Ta9Co2Se6 [P-62m] by DFT (r2SCAN) => N(E_F) including spin-orbit coupling 0.41 per eV per atom
Sn5Mg7 [C2/m] by DFT (r2SCAN) => N(E_F) including spin-orbit coupling 0.27 per eV per atom
ordered RhSb0.5As0.5 [P2_1/m] by DFT (r2SCAN) => N(E_F) including spin-orbit coupling 0.46 per eV per atom
Ru6V3Ta [P2_1/m] by DFT (r2SCAN) => N(E_F) including spin-orbit coupling 0.55 per eV per atom, cohesive energy including spin-orbit coupling 6.09 eV per atom